regular Ga-O bond near the interface of an amorphous SiO₂ film on β-Ga₂O₃(2̄01), 0.0 Å into the β-Ga2O3 from interface 1, total charge 0, reaction: Ga-O + HF → Ga-F + H-O
functional: r²SCAN
remark: one path at one site in one model; may include a change elsewhere in the stack; not checked against measurements
energy difference between final and initial states, E_f − Ei: 0.12 eV

reactant complex (RC) of Sn(N(CH₃)₂)4 + HCOOH → Sn(N(CH₃)₂)3(HCOO) + HN(CH₃)₂, a gas-phase protolysis, singlet
functional: ωB97X-D3(BJ)
H–N distance (bond formed in the reaction): 1.59 angstrom
H-N MBO (bond formed on reaction): 0.15